Computed values

amorphous SiO2 with 4.1 OH per nm², methoxo(methyl)bis(methylcyclopentadienyl)hafnium adsorbed on a full inhibitor layer of (dimethylamino)trimethylsilane (bound by SiMe3(NMe2) + H* → SiC3H9* + C2H7N; 2.8 per nm²), 1.45 nm² cell, gas at 10 Pa; transition-state theory on ωB97M-V//r2SCAN+rVV10 (remark: not checked against measurements; one patch of a glass that a learned potential made; the slab has a lower form; with estimated vibrations); log10 of the equilibrium fractional coverage of the molecular (non-dissociated) precursor state at 250 °C, ignoring its reactions: -7.6